Calculated properties

Calculations on Nb2TeS2 [Cm, no. 8] with SCAN+rVV10 (remark: doubtful: it includes the strain energy of another functional's geometry) yield an energy of mixing ΔE_mix (reference states: Nb2Te3 and Nb2S3, both in space group C2/m) of 54.17 meV per atom. With DFT-r2SCAN, we obtain for Nb4Te5S [Cm, no. 8] (remark: doubtful: it includes the strain energy of another functional's geometry) an energy of mixing ΔE_mix (reference states: Nb2Te3 and Nb2S3, both in space group C2/m) of 22.4 meV per atom.